At the LDA level, the technetium nickel phosphide Tc3NiP4 (Pm, No. 6) shows a K0 of 237 GPa.

At the r2SCAN level, Fe2Pd5 intermetallic (I4/mmm, No. 139) shows a K0 of 179 GPa.

According to r2SCAN, Be15MoO16 (Cm) has a K0 of 208 GPa.

At the r2SCAN level, LaNiZn4 intermetallic (P-6m2, No. 187) shows a K0 of 92 GPa.

According to r2SCAN, BaMg10Al2 (Fmmm) has a K0 of 39 GPa.

At the r2SCAN level, ordered MoAs1.5P0.5 (Cm, No. 8) shows a K0 of 160 GPa.

At the r²SCAN+rVV10 level, La2SnO (Cmcm) shows a K0 of 68 GPa.

At the r²SCAN+rVV10 level, K3Cu3As2 (R-3m) shows a K0 of 30 GPa.

According to r2SCAN, NiCrO4 (nickel chromate) (Cmcm, No. 63) has a K0 of 88 GPa.

At the r2SCAN level, NaAu2Zn3 (P6/mmm) shows a K0 of 74 GPa.

According to r2SCAN, ordered CuAlSe0.5S1.5 (C2, No. 5) has a K0 of 84 GPa.

According to r²SCAN+rVV10, Na3Ti2Si2O8(PO4) (Cc, No. 9) has a K0 of 112 GPa.